DFT results

HSE06 gives Cr₄RbSe₈Ti in C2/m, no. 12 a computed minimum direct band gap of 0.84 eV.
HSE06 gives CsFSe₂U in P2₁/m, no. 11 a computed minimum direct band gap of 2.58 eV.
HSE06 gives Ba₅Co₅O₁₄ in C2, no. 5 a computed minimum direct band gap of 2.53 eV.
HSE06 predicts that C₁₄H₈F₁₆I₂N₂ in P1̄, no. 2 has a computed minimum direct band gap of 5.50 eV, a computed band gap with SOC of 5.21 eV and a computed min. direct gap (incl. SOC) of 5.28 eV.
HSE06 predicts that CoKO₂ in I4̄2d, no. 122 has a computed minimum direct band gap of 2.78 eV.
HSE06 predicts that CeGdO₂S in P3m1, no. 156 has a computed minimum direct band gap of 2.79 eV.
HSE06 predicts that I₆Mn₂Pb in C2/m, no. 12 has a computed minimum direct band gap of 3.44 eV and a computed band gap with SOC of 2.80 eV.
HSE06 predicts that Cl₈In₃MgNa₃ in R3̄m, no. 166 has a computed minimum direct band gap of 3.48 eV and a computed band gap with SOC of 3.06 eV.
HSE06 gives Rb2YbCuCl6 in Fm-3m a computed minimum direct band gap of 1.28 eV.
HSE06 gives Cs₂O₃RbTl in C2/m, no. 12 a computed minimum direct band gap of 3.07 eV, a computed band gap with SOC of 3.02 eV and a computed min. direct gap (incl. SOC) of 3.08 eV.
HSE06 gives P₂Se₆Sn₃ in P3̄, no. 147 a computed minimum direct band gap of 1.01 eV, a computed band gap with SOC of 0.26 eV and a computed min. direct gap (incl. SOC) of 0.97 eV.
r²SCAN+U predicts that F₂OV in C2, no. 5 has a computed minimum direct band gap of 1.31 eV.
HSE06 gives CoO₄SrY in Aem2, no. 39 a computed minimum direct band gap of 3.02 eV and a computed band gap with SOC of 3.00 eV.
HSE06 gives Cs₃O₈Se₂Tl in P3̄m1, no. 164 a computed minimum direct band gap of 5.56 eV, a computed band gap with SOC of 4.83 eV and a computed min. direct gap (incl. SOC) of 5.38 eV.
r²SCAN predicts that ordered Ta₀.₅Nb₀.₅O₂ in I4₁md, no. 109 has a computed minimum direct band gap of 0.59 eV and a computed band gap with SOC of 0.36 eV.
HSE06 predicts that C₂HgO₆Rb₂ in C2/m, no. 12 has a computed minimum direct band gap of 2.63 eV, a computed band gap with SOC of 2.56 eV and a computed min. direct gap (incl. SOC) of 2.61 eV.